Simulation summary

[DFT-PBEsol] TaMo2N3 [P-6m2], +1% uniaxial strain along [0001]: cell parameter a = 2.847 Å, unit cell dimension c = 17.27 Å, mass density = 11.36 g/cm³, average nearest-neighbor distance = 2.179 Å, min. N–1NN distance = 2.161 Å, longest center-to-vertex distance in the N coordination polyhedron = 2.216 Å
[PBE+D3(BJ)] trigonal VWSSe3 [P3m1], +1% biaxial strain in the (0001) plane: cell parameter a = 3.279 Å, unit cell dimension c = 12.37 Å, mass density = 7.264 g/cm³, average nearest-neighbor distance = 2.471 Å, min. S–1NN distance = 2.424 Å, longest center-to-vertex distance in the S coordination polyhedron = 2.424 Å
[DFT-PBE] monoclinic Ga6AlP2As5 [Cm], -0.5% uniaxial strain along [100]: cell parameter a = 17.39 Å, lattice parameter b = 4.023 Å, unit cell dimension c = 9.824 Å, mass density = 4.588 g/cm³, average nearest-neighbor distance = 2.434 Å, min. Al–1NN distance = 2.392 Å
[DFT-PBE] hexagonal Cs3NbAl2C3 [P-62m]: cell parameter a = 6.173 Å, unit cell dimension c = 6.226 Å, mass density = 4.701 g/cm³, average nearest-neighbor distance = 2.553 Å
[DFT-PBEsol] CdHgZnSe3 [Imm2], -2.25% uniaxial strain along [100]: cell parameter a = 4.094 Å, lattice parameter b = 4.193 Å, unit cell dimension c = 18.26 Å, mass density = 6.518 g/cm³, average nearest-neighbor distance = 2.540 Å, min. Cd–1NN distance = 2.612 Å
[PBE+D3(BJ)] trigonal HfVS4 [P-3m1], +1% biaxial strain in the (0001) plane: cell parameter a = 3.467 Å, unit cell dimension c = 22.15 Å, mass density = 5.151 g/cm³, average nearest-neighbor distance = 2.456 Å, min. S–1NN distance = 2.402 Å, longest center-to-vertex distance in the S coordination polyhedron = 2.509 Å
[DFT-PBEsol] A-type Lu2O3 [P-3m1], -0.75% biaxial strain in the (0001) plane: cell parameter a = 3.537 Å, unit cell dimension c = 5.766 Å, mass density = 10.58 g/cm³, average nearest-neighbor distance = 2.205 Å, min. Lu–1NN distance = 2.133 Å, longest center-to-vertex distance in the Lu coordination polyhedron = 2.494 Å; vs expt.: unstrained Lu2O3 (Ia-3): density 9.42 g/cm³ (theoretical density)
[DFT-r2SCAN] tetragonal Pb2CdSeTe2 [I4mm], +2% biaxial strain in the (001) plane: cell parameter a = 4.544 Å, unit cell dimension c = 18.55 Å, mass density = 7.463 g/cm³, average nearest-neighbor distance = 2.980 Å, min. Cd–1NN distance = 2.787 Å, longest center-to-vertex distance in the Cd coordination polyhedron = 3.217 Å